DFT results

When diffusion of Sc along the (11-22)[1-100] symmetric tilt GB in hcp Ru is calculated with DFT-PBEsol (remark: the same calculation in r2SCAN missed its lab check), the energy of the substitutional Sc above the most stable state of Sc there is 0.00 eV and the energy of the pair of substitutional Sc and a vacancy on Ru sites above the most stable state of Sc there is 1.63 eV.